First-principles data

When CaIn₂S₄ in P3̄m1 is calculated with hybrid DFT (HSE06), the computed least direct gap is 1.58 eV. In experiments on CaIn2S4 (Fd-3m), the optical gap is 2.03 eV (powder, direct, hydrothermal microspheres, UV-Vis DRS Tauc plot).

We ran r2SCAN+rVV10 on Br₃NiTl in P6₃/mmc and found that its computed least direct gap is 1.88 eV.

We ran DFT (r2SCAN) on WO3 in P6 and found that its computed least direct gap is 2.98 eV. Experimentally, WO3 (P21/c) has a smallest direct gap of 3.5 eV (direct optical gap, photoelectrochemical).

We ran hybrid DFT (HSE06) on H-BLaO₃ in P2₁/m and found that its computed least direct gap is 6.55 eV.